According to PBEsol, YGa3B3 (R3m) has a formation energy from the elements of 0.19 eV per atom. At the PET-MAD-S 1.6 (machine-learned potential) level, Ga2AsSb (R3m) (on the lattice of In2AsSb) shows an elastic stiffness constant C44 of 25.10 GPa, a Poisson's ratio (Voigt–Reuss–Hill average) of 0.096, a longitudinal wave velocity of the polycrystalline aggregate of 3.649 km s⁻¹, a transverse elastic wave velocity in the polycrystal of 2.440 km s⁻¹ and a Debye temperature from elastic constants of 251.2 K.